potassium lanthanum ferrocyanide (P-31c, #163) by DFT-r2SCAN => energy above hull 131 meV/atom, cohesive energy 5.92 eV/atom, density 2.36 g/cm³